Computed values

When TaNb14Ir (Cmmm) is calculated with DFT-r2SCAN, the bulk modulus K is 187 GPa. When Sc4BiPSe2 (P2/m) is calculated with DFT-r2SCAN, the bulk modulus K is 81 GPa.